Computed values

Within r2SCAN+rVV10, TaCl$_5$ on θ = 0.5 ML O (threefold hollows, 2×1) on Mo(110) (not dissociated, surface concentration 0.89E14 cm-2) (remark: at best metastable, as a reacted form is lower in r2SCAN+rVV10) is found to have a d$_{min}$(Cl_ads-Mo_surf) of 2.60 Å, a d$_{min}$(Ta_ads-O_surf) of 1.96 Å and a maximum adsorption-induced Ta–Cl bond length change of 0.402 Å.